When Au₄Ge₄Bi₃Sb [No. 156] is calculated with rev-vdW-DF2 (remark: doubtful: it includes the strain energy of another functional's geometry), the ΔH_mix relative to AuGeBi (P3m1) and AuGeSb (P3m1) is 2.593 meV atom⁻¹.